Computed values

| Crystal | Space group | Case | Theory | Result |
|---|---|---|---|---|
| Li5PS | P4/mmm | -0.8% uniaxial strain along [001] | HSE06 hybrid DFT | calculated VBM–CBM gap 2.16 eV |
| ordered AlZr0.5Ti0.5 | #99 | - | r2SCAN meta-GGA | ρ_0λ within the basal plane 9.357 10⁻¹⁶ Ω m²; ρ_0 × λ (∥ c) 21.43 10⁻¹⁶ Ω m² |